Calculated properties

[r2SCAN+rVV10] clean (110) surface of molybdenum, surface Mo atom (bonded to 10 Mo, and to O of the adsorbate; 0.1 Å above the adsorbate-free surface's top heavy atom; one of 4 alike) beside intact adsorbed Ti(OiPr)4, adsorbed at a surface density of 0.65 × 10¹⁴ per cm²: length of the shortest molybdenum–molybdenum bond = 2.66 Å, Mo-Mo bond length (max) = 3.21 Å, Mo–O bond length to the adsorbate = 2.39 Å